r2SCANh gives monoclinic CuAgSi4P6 [Cm] a formation energy referenced to the Imm2 phases of CuSi2P3 and AgSi2P3 of 9.580 meV per atom.